{"compound": "densified a-SiO2", "system": "reaction Si-O + HCl → Si-Cl + H-O of one molecule with one Si-O bond, single reaction site picked for a low TS: breaking bond 1.64 Å, first shell of attacked Si 4 O, first shell of leaving O 2 Si, angle at leaving atom 133°", "method": "r2SCAN on r2SCAN+rVV10 geometries", "remark": "the same calculation in r2SCAN+rVV10 missed its lab check on reaction energies; the glass is a bond-switching model", "reaction energy ΔE referenced to the isolated molecule and the bare glass, negative if favorable [eV]": 0.66}
{"compound": "hydroxylated monoclinic HfO2(-111), with 2.3 terminal OH and 2.3 bridging OH per nm²", "system": "reaction O-SiH3* + H2O → O-SiH2(OH)* + H2 (co-reactant's ligand exchange; following O-H* + SiH3(NiPr2) → O-SiH3* + HNiPr2; the grafted Si is bonded to two O of the surface), 1.31 nm² cell", "method": "HSE06-D3(BJ)//r2SCAN+rVV10", "remark": "not checked against measurements; a state may be no true minimum", "energy change on going from infinitely separated reactants to surface-bound products, before any desorb [eV]": -1.70, "E_des of the gas-phase product [eV]": 0.19}
{"compound": "reaction Al(CH3CH(CH2)CH3)(hfac)* → Al(hfac)* + CH3CH(CH2)CH3* on Al/Cu-terminated θ-CuAl2(101)", "system": "hfac: hexafluoroacetylacetonate", "method": "rev-vdW-DF2", "remark": "this method puts whole depositions too far uphill", "reaction energy with each species adsorbed separately [eV]": 0.53}
{"compound": "the reaction Ir(CH2CHCH2)* → Ir(CH2CHCH)* + H* on Ir(100)", "method": "RPBE//rev-vdW-DF2", "remark": "this method puts whole depositions too far uphill", "reaction energy with each species adsorbed separately [eV]": -0.25}
{"compound": "*CH3C(O)CHC(CH2)O → *CH3CCHC(CH2)O + *O on Ni2Al3(10-11) (Al-terminated)", "method": "rev-vdW-DF2", "remark": "not checked against measurements", "reaction energy with each species adsorbed separately [eV]": -0.78}
{"compound": "the reaction HI* → H* + I* on Rh(111) precovered with 1.9 (Cp) per nm²", "system": "1.57 nm² cell", "method": "RPBE//rev-vdW-DF2", "remark": "not checked against measurements", "reaction energy with each species adsorbed separately [eV]": -2.00}
{"compound": "Mo(NH2)(PF3)2* dissociation to Mo(NH2)(PF3)* + PF3* on β-Mo2N(001) (Mo/N termination)", "method": "RPBE//rev-vdW-DF2", "remark": "this method puts whole depositions too far uphill", "reaction energy with each species adsorbed separately [eV]": -0.12}
{"compound": "reaction Mo(CH3NCH2)(N(CH3)2)3* → Mo(N(CH3)2)3* + CH3NCH2* on Si-terminated Mo5Si3(110)", "method": "RPBE//rev-vdW-DF2", "remark": "this method puts whole depositions too far uphill", "reaction energy with each species adsorbed separately [eV]": -1.30}
{"compound": "reaction Si2H6* → SiH3SiH2* + H* on Si-terminated PtSi(011) (axes b < a < c) precovered with 3.8 CH2CHCH2 per nm²", "system": "slab area 1.58 × 10⁻¹⁴ cm² per cell", "method": "r2SCAN+rVV10//rev-vdW-DF2", "remark": "not checked against measurements", "reaction energy with each species adsorbed separately [eV]": -0.63}
{"compound": "amorphous GeSe2", "system": "reaction Se-Se + HCl → Se-Cl + H-Se of one molecule with one Se-Se bond, lowest found in a search over such bonds", "method": "r2SCAN on r2SCAN+rVV10 geometries", "remark": "the same calculation in r2SCAN+rVV10 missed its lab check on reaction energies; a learned potential made the glass; the attacked bond doesn't fully break", "reaction energy ΔE referenced to the isolated molecule and the bare glass, negative if favorable [eV]": 0.41}
{"compound": "otherwise H-covered Ge(001)-2×1", "system": "reaction I* + H* → HI(g) (recombinative desorption) at the two atoms of one dimer (Ge-I and Ge-H), 2.56 nm² cell", "method": "r2SCAN+rVV10", "remark": "not checked against measurements", "ΔE_rxn (separated products) [eV]": 2.43}
{"compound": "SiH3Cl(ads) → SiH3(ads) + Cl(ads) on iPr-dad-precovered (0.6 nm⁻²) Ni/Si-terminated NiSi(111)", "system": "1.54 nm² cell, iPr-dad: 1,4-diisopropyl-1,4-diazabutadiene", "method": "optB88-vdW//rev-vdW-DF2", "remark": "not checked against measurements; an adsorbed state may be short-lived", "reaction energy with each species adsorbed separately [eV]": -1.39}
{"compound": "SiCl3* → SiCl2* + Cl* on the Mo/Si-terminated (110) surface of tetragonal MoSi2", "method": "r2SCAN+rVV10//rev-vdW-DF2", "remark": "not checked against measurements", "reaction energy with each species adsorbed separately [eV]": -0.36}
{"compound": "reaction TiCpCl2* → TiCpCl* + Cl* on Si/Ti-terminated Ti5Si3(0001)", "method": "optB88-vdW//rev-vdW-DF2", "remark": "this method puts whole depositions too far uphill; the program warned about an electronic state; an adsorbate's ring lies on the surface, and has nearly left its metal", "reaction energy with each species adsorbed separately [eV]": -0.60}
{"compound": "fluorinated α-Al2O3(0001), with 15.3 F per nm²", "system": "ligand transfer F* + B(CH3)3 → CH3* + BF(CH3)2, which hands CH3 to a top Al atom (originally bonded to 3 O and 3 F), 1.37 nm² cell", "method": "RPBE//r2SCAN+rVV10", "remark": "not checked against measurements; a surface atom is also pulled from its site; the product has a lower form", "overall reaction energy, separated reactants to separated products [eV]": 1.75, "desorption energy of the volatile product [eV]": -0.09}
{"compound": "GaF3(01-12) at its fivefold site", "system": "ligand transfer F* + HBr → Br* + HF, which hands Br to a top Ga atom (originally bonded to 5 F), 2.01 nm² cell", "method": "HSE06-D3(BJ)//r2SCAN+rVV10", "remark": "not checked against measurements", "overall reaction energy, separated reactants to separated products [eV]": -0.32, "E(adsorbed products) − E(separated reactants) [eV]": -1.54, "desorption energy of the volatile product [eV]": 1.21}
{"compound": "otherwise clean GaAs(110) surface", "system": "reaction Ga(C2H5)2* → GaC2H5* + H* + C2H4(g) (β-hydride elimination; the group's β H atom goes to a surface Ga atom that is three or more bonds from its site) at two bonded surface atoms (Ga-H and As-Ga(C2H5)2), slab model with a 1.35 nm² lateral cell", "method": "r2SCAN+rVV10", "remark": "not checked against measurements", "ΔE_rxn (separated products) [eV]": 1.45, "energy change of reaction up to the adsorbed products [eV]": 0.81, "desorption energy of the gas-phase product [eV]": 0.64}
{"compound": "*Hf(NH2)Br3 → *Hf(NH)Br3 + *H on the Hf/N-terminated HfN(100) facet", "method": "rev-vdW-DF2", "remark": "this method puts whole depositions too far uphill", "reaction energy with each species adsorbed separately [eV]": -0.25}
{"compound": "F-terminated Si0.5Ge0.5(100)-(2×1) surface with one F per dimer atom", "system": "etch step (*Ge)GeF3 + *Ge-F → *Ge + *Ge + GeF4(g) (GeF4 leaving, with a neighbour's F; once the site has reacted with 2 F2), periodic surface cell, 1.22 nm² in area", "method": "HSE06-D3(BJ)//r2SCAN+rVV10 with a ωB97M-V cluster correction", "remark": "r2SCAN+rVV10 missed its lab check on desorption; one random arrangement of the alloy", "ΔE_rxn (to separated products) [eV]": 1.84, "desorption energy of the volatile product [eV]": 0.45}
{"compound": "Si22C22O33H66 model of organosilicate glass (SiCOH) with a methyl-to-silicon ratio of 1", "system": "reaction Si-O + H2S → Si-SH + H-O of one molecule with one Si-O bond, one bond selected for low ETS, r = 1.63 Å, θ(Si–O–Si) = 132°, nearest neighbors of attacked Si: 3 O and 1 C, of leaving O: 2 Si", "method": "rev-vdW-DF2 on r2SCAN+rVV10 geometries", "remark": "the same calculation in r2SCAN+rVV10 missed its lab check on reaction energies; the glass is a bond-switching model", "reaction energy ΔE referenced to the isolated molecule and the bare glass, negative if favorable [eV]": 0.60}
{"compound": "WO3 (amorphous)", "system": "reaction W-O + HF → W-F + H-O of one molecule with one W-O bond, representative 1.69 Å W–O bond, attacked W with 6 O neighbours, leaving O with 1 W neighbours", "method": "PBE0-D3(BJ) on r2SCAN+rVV10 geometries", "remark": "the same calculation in r2SCAN+rVV10 missed its lab check on reaction energies; a learned potential made the glass; its cells are open ones, with large voids; the search is unsure in glasses with a metal; the attacked bond doesn't fully break", "reaction energy ΔE referenced to the isolated molecule and the bare glass, negative if favorable [eV]": 0.01}
{"compound": "GeO2 (amorphous)", "system": "reaction Ge-O + HCl → Ge-Cl + H-O of one molecule with one Ge-O bond, a single typical 1.75 Å bond between the attacked Ge (bound to 4 O) and the leaving O (bound to 2 Ge, bond angle 126°)", "method": "rev-vdW-DF2 on r2SCAN+rVV10 geometries", "remark": "the same calculation in r2SCAN+rVV10 missed its lab check on reaction energies; a learned potential made the glass", "reaction energy ΔE referenced to the isolated molecule and the bare glass, negative if favorable [eV]": 0.39}
{"compound": "CaMgSi2O6 (amorphous)", "system": "reaction Si-O + HF → Si-F + H-O of one molecule with one Si-O bond, at one 1.6 Å bond picked as typical, with the attacked Si bonded to 4 O, and the leaving O to 1 Si, 1 Mg and 1 Ca at angles of 118° and 144° to the bond", "method": "r2SCAN on r2SCAN+rVV10 geometries", "remark": "the same calculation in r2SCAN+rVV10 missed its lab check on reaction energies; a learned potential made the glass; other bonds change too; the search is unsure in glasses with a metal; the molecule splits at another bond first", "reaction energy ΔE referenced to the isolated molecule and the bare glass, negative if favorable [eV]": -0.13}
{"compound": "iPr-amd* + HCOOH* → HiPr-amd* + HCOO* on the Co(0001) surface", "system": "HiPr-amd: N,N'-diisopropylacetamidine, iPr-amd: N,N'-diisopropylacetamidinate", "method": "optB88-vdW//rev-vdW-DF2", "remark": "not checked against measurements", "reaction energy with each species adsorbed separately [eV]": -0.49}
{"compound": "β-Si3N4(0001) with 6.0 NH2 and 6.0 NH per nm²", "system": "etch step (*N)2(*NH)Si(CH3) + HF(g) + H2O(g) → (*N)2SiF(CH3)···*NH2 + H2O(g) (HF adding across the Si-N back bond (to *NH), with H2O as the proton's relay), 1.50 nm² cell", "method": "HSE06-D3(BJ)//r2SCAN+rVV10 with a CCSD(T) cluster correction", "remark": "not checked against measurements", "overall reaction energy (isolated reactants to isolated products) [eV]": 0.74, "final-state energy relative to the separated reactants (products still adsorbed) [eV]": 0.08}
{"compound": "Zr2Al2O7 (amorphous)", "system": "reaction Al-O + HCl → Al-Cl + H-O of one molecule with one Al-O bond, attack on Al with 4 O ligands, at one bond of length 1.78 Å selected for a low TS, leaving O attached to 1 Al and 2 Zr at 93° and 104° relative to the bond", "method": "r2SCAN+rVV10", "remark": "this method missed its lab check on reaction energies; a learned potential made the glass; other bonds change too; the search is unsure in glasses with a metal; the molecule falls apart with no barrier; the attacked bond doesn't fully break", "reaction energy ΔE referenced to the isolated molecule and the bare glass, negative if favorable [eV]": -0.10}
{"compound": "the reaction H2* → 2 H* on Al/Ir-terminated IrAl(110) precovered with 8.8 Cl per nm²", "system": "1.02 nm² cell", "method": "r2SCAN+rVV10//rev-vdW-DF2", "remark": "not checked against measurements; the surface itself rearranges", "reaction energy with each species adsorbed separately [eV]": -0.52}
{"compound": "amorphous Si40O40N18C10H14 cell representing SiOCN with 11 at.% H", "system": "reaction Si-O + H2S → Si-SH + H-O of one molecule with one Si-O bond, single reaction site picked for a low TS: breaking bond 1.63 Å, first shell of attacked Si 4 O, first shell of leaving O 2 Si, angle at leaving atom 156°", "method": "PBE0-D3(BJ) on r2SCAN+rVV10 geometries", "remark": "the same calculation in r2SCAN+rVV10 missed its lab check on reaction energies; the glass is a bond-switching model", "reaction energy ΔE referenced to the isolated molecule and the bare glass, negative if favorable [eV]": 0.05}
{"compound": "amorphous Si28B24N54C8H10 cell representing SiBCN with 8 at.% H", "system": "reaction Si-C + CH3OH → Si-OCH3 + H-C of one molecule with one Si-C bond, one bond chosen as representative, 1.81 Å long, coordination 2 N + 2 C at the attacked Si and 2 B + 2 Si at the leaving C, angles to the bond at that C 81°, 104°, 132°", "method": "r2SCAN+rVV10", "remark": "this method missed its lab check on reaction energies; the glass is a bond-switching model; other bonds change too; this glass's gap and easiest reactions may be those of defects; the attacked bond doesn't fully break", "reaction energy ΔE referenced to the isolated molecule and the bare glass, negative if favorable [eV]": 1.97}
{"compound": "bond-breaking step HCHO* → HCO* + hydrogen adatom on molybdenum (110) with a preadsorbed PF3 density of 3.6 nm⁻²", "system": "slab area 1.12 × 10⁻¹⁴ cm² per cell", "method": "optB88-vdW//rev-vdW-DF2", "remark": "not checked against measurements", "reaction energy with each species adsorbed separately [eV]": -0.37}
{"compound": "a-Si2N2O (1.7 NH2 nm⁻², 3.4 OH nm⁻², 3.4 NH nm⁻²)", "system": "etch step (*NH)2(*O)Si(OH) + HF(g) + H2O(g) → (*NH)2SiF(OH) + *OH + H2O(g) (HF breaking the Si-O back bond, with H2O as the proton's relay), Si center, neighbors before reaction O (1.62 Å), O (1.66 Å), N (1.70 Å) and N (1.73 Å), scission of the 1.66 Å bond, 1.18 nm² cell", "method": "r2SCAN+rVV10", "remark": "not checked against measurements; its edge-sharing tetrahedra may be unusually reactive; one patch of a glass that a learned potential made; one site of one small amorphous model; the surface is metastable, as it has a lower form", "overall reaction energy (isolated reactants to isolated products) [eV]": -0.88, "final-state energy relative to the separated reactants (products still adsorbed) [eV]": -1.51, "desorption energy E_des of the volatile product [eV]": 0.63}
{"compound": "surface reaction RuCl2(CO)3(ads) + AlH3(ads) → RuCl(CO)3(ads) + AlH3Cl(ads) on Al/Ru-terminated RuAl(110)", "method": "r2SCAN+rVV10//rev-vdW-DF2", "remark": "this method puts whole depositions too far uphill; the slab's lower magnetic state isn't used", "reaction energy with each species adsorbed separately [eV]": -0.59}